a Si vacancy near the interface of SiO2 on Si0.5Ge0.5(001) strained to Si, 4.9 Å into the Si0.5Ge0.5 from interface 1, at a site bonded to 2 Ge + 2 Si; HISS (remark: one site in one model; a nearby site is lower; a lower state of another sort isn't counted; the same calculation in HSE06 missed its lab check); transition level above valence band of Si0.5Ge0.5 (-1/-2) 0.81 eV